First-principles data

- Al1 In1 O3 [C2/m, monoclinic]: DFT-LDA (remark: doubtful: it includes the strain energy of another functional's geometry) enthalpy of mixing ΔH_mix from the C2/m end members In₂O₃ and Al₂O₃ 0.409 meV atom⁻¹